First-principles data

Compound	Space group	System	Method	Electronic density of states near the Fermi level (within about 0.4 eV) [states/eV per atom]
Ca2RuRh3Si4	No. 115	neutral rhodium self-interstitial, 30-atom supercell	HSE	0.294
TaNb2Mo3	No. 51	-	DFT-LDA	0.749
Ca2Pt7GaP3	No. 22	antimony incorporated on the phosphorus sublattice (4-fold site), 1 out of 12	r2SCAN+SOC	0.328
HfWSi	No. 62	rhenium incorporated on the tungsten sublattice, 1 out of 8	HSE	0.344